Simulation summary

Q: What does DFT-r2SCAN give for SnGeTe2 (R3m)?
A: The G-modulus is 20 GPa and the E-modulus is 50 GPa.

Task: estimate the G0W0 with the Wannier-Mott model (from r2SCAN) result for Ge1 N4 Si1 Zn2 (P2_1) (remark: with the binding by the Wannier-Mott model).
Answer: calculated optical band gap (G0W0-BSE) 4.35 eV and G0W0-BSE energy of the first direct exciton 4.35 eV

Q: What does DFT-r2SCAN give for the (001) face of C5 N13 Na9 Sr1 (P4/mmm) (remark: may be polar)?
A: The surface energy is 0.59 J m-2.

Q: What does r2SCAN+rVV10 give for Zr2Ni2InBi (I-42d)?
A: The magnetic moment per atom is 0.00 μB/atom.

Q: What does DFT-HSE06 give for Cd3 Cu9 S1 Sb3 Se12 Sn1 (R3)?
A: The volume is 23.5 Å3/atom.

Measurements on TiO2 (rutile, P42/mnm) find a mean surface energy of 2.2 J/m² (anhydrous surface).
Task: estimate the DFT-r2SCAN result for the (102) face of ramsdellite TiO2 (Pnma).
Answer: surface energy 0.72 J m-2

Task: estimate the r2SCAN, from the optical spectrum result for Cu1 O6 W2 (R32).
Answer: Drude plasma frequency 4.03 eV

Task: estimate the DFT-r2SCAN result for Zn6Sn3P8 (P-4m2).
Answer: theoretical density 4.57 g/cm^3, decomposition energy (negative if stable) 73 meV/atom, cohesive energy 2.89 eV per atom and DOS(E_F) 0.05 per eV per atom

Q: What does r2SCANh give for Cs4 Lu3 Na1 O12 Ta2 (P2_12_12)?
A: The static relative permittivity is 17.5.

Task: estimate the HSE06+D3 result for Ag2 Cd1 Si1 Te4 (I-42m).
Answer: calculated minimum direct band gap 1.24 eV, calculated electronic band gap E_g with SOC included 1.01 eV, theoretical density 6.01 g/cm^3 and decomposition energy (negative if stable) 18 meV/atom

Task: estimate the DFT-r2SCAN result for Al5 Co1 O18 Te3 (P321).
Answer: E_form -2.12 eV per atom

Q: What does r2SCAN+rVV10 give for P6 Pd1 Pt2 (Pnnm)?
A: The volume is 16.0 Å3/atom.

Experimentally, In2 S3 (β, I41/amd) has a band gap of 2.0 eV.
Q: What does DFT-HSE06 give for In2 S3 (R-3m)?
A: The calculated electronic band gap is 1.66 eV.

Q: What does DFT-r2SCAN give for the (100) face of Au5 Na3 S4 (Ccce)?
A: The ionization potential is 4.40 eV.

Q: What does r2SCAN+rVV10 give for Po3 Se4 (P-1)?
A: The E_form is -0.03 eV per atom.

Q: What does DFT-r2SCAN give for Ru1 Si1 W1 (Pnma)?
A: The volume is 13.9 Å3/atom.

Q: What does PBE0 give for Li5 O5 Sb1 (C2/m)?
A: The E_form is -1.94 eV per atom.

Task: estimate the DFT-r2SCAN result for Ca1 Dy1 N4 Ta1 W1 (Pmma).
Answer: volume 11.6 Å3/atom

Task: estimate the r2SCAN+rVV10 result for Lu3 S2 Se2 (Cmmm).
Answer: E_form -2.18 eV per atom

Task: estimate the DFT-r2SCAN result for Be3 Mn1 (P6_3/mmc).
Answer: E_form -0.10 eV per atom

Q: What does a constant relaxation time in r2SCAN with spin-orbit coupling give for pyrite-type RuTe2 (temperature: 600)?
A: The S (undoped, T = 600 K) is -157 μV K⁻¹.

Q: What does DFT-HSE06 give for MnSiP5 (P-1)?
A: The calculated minimum direct band gap is 1.33 eV.

Task: estimate the linear response in r2SCAN result for Nb2InN (P63/mmc) (spin-orbit: if heavy).
Answer: λ_e-ph 0.93

Q: What does DFT-HSE06 give for Al1 Ga1 Os3 Si3 (P-1)?
A: The calculated electronic band gap is 1.16 eV.

Q: What does DFT-PBEsol give for the (11-20) face of Al1 Ga1 Y1 (P6_3/mmc)?
A: The surface energy is 1.37 J m-2.

Q: What does DFT-PBEsol give for the (113) face of Bi1 Ga1 H2 Hf1 Ti5 (P4/mmm)?
A: The surface energy is 1.61 J m-2.

Task: estimate the r2SCAN+rVV10 result for Hf1 S6 Zr1 (Pm) (temperature: 300).
Answer: r2SCAN BTE lattice thermal conductivity along c at 300 K 1.59 W m⁻¹ K⁻¹

Q: What does DFT-r2SCAN give for Be1 O8 Si2 Zn3 (R3)?
A: The volume is 11.3 Å3/atom.

Q: What does DFT-r2SCAN give for Ga7BN8 (Cm)?
A: The volume is 10.6 Å3/atom.

Q: What does an independent-particle absorption spectrum (r2SCAN, shifted to HSE06's gap) give for Ga8 In4 Li6 S5 Se12 Zn2 (P3m1)?
A: The calculated energy of the absorption threshold above the fundamental gap is 0.30 eV, the birefringence at 589 nm is 0.017 and the n at 589 nm is 2.77.

Task: estimate the DFT-r2SCAN result for Ti4O3N (Pm-3m).
Answer: calculated electronic band gap 0.00 eV

Task: estimate the r2SCAN+rVV10 result for K2 N4 O3 (Pca2_1).
Answer: theoretical density 2.29 g/cm^3, decomposition energy (negative if stable) 75 meV/atom and cohesive energy 4.00 eV per atom